Simulation summary

1. Ge–Si–Se glass (37 at.% Ge, 18 at.% Si and 45 at.% Se): r2SCAN+rVV10 (remark: a learned potential made the glass) density 4.209 g/cm³, Young's modulus 34.681 GPa, mean coordination 3.097, mean bond length 2.414 Å, formation energy -0.142 eV/atom
2. glassy W–Mg (71 at.% W and 29 at.% Mg): r2SCAN (remark: a learned potential made the glass; the alloy has partly unmixed; some cells are partly ordered) density 12.9 g/cm³